First-principles data

* Ba3ZnAs2O (space group P4/mmm), at 1 GPa: HSE theoretical smallest valence-to-conduction band gap at the same k-point 1.060 eV, median optical transition energy E_med 5.012 eV
* CuBSSe (space group Cc), at 8 GPa: r²SCAN CBM effective mass 0.41 mₑ
* Ga2Se2Te (space group I41md), +1% biaxial strain in the (100) plane: MS-PBEl CBM effective mass 0.19 mₑ
* SnSe (tin monoselenide), nanosheet, +3% biaxial strain in its plane: r²SCAN (remark: doubtful: it relaxed to a cell whose proportions differ from the given one's by over 8%; without LO-TO splitting) maximum zone-center phonon frequency (no LO-TO splitting) 211 cm^-1
* HfSn2SSe5 (space group P3m1), +1.5% uniaxial strain along [1-100], other dimensions held: HSE06+D3 theoretical smallest valence-to-conduction band gap at the same k-point 1.745 eV, harmonic mean of the directional hole effective masses 0.519 mₑ, total energy per atom referenced to zero strain 1.998 meV atom⁻¹, uniaxial stress σ (positive in tension) 1.696 GPa
* RhNiPt2Al4 (space group Imm2), -2.4% uniaxial strain along [010]: HSEsol theoretical band-gap energy 0.0 eV
* SrEuPd4Sn4 (space group P4mm): GGA-PBEsol spin polarisation of the electronic states near the Fermi level 51.50 %, maximum site-projected spin moment 6.525 μB
* Mg2Ga (space group P-62c): GGA-PBEsol theoretical band-gap energy 0.0 eV